Task: estimate the PET-MAD-S 1.6 (machine-learned potential) result for Sc2InB3N6 in Amm2, #38.
Answer: ΔE_f -0.25 eV atom⁻¹

Task: estimate the optB88-vdW result for AgBiO3 in R-3, #148.
Answer: ΔE_f -0.69 eV atom⁻¹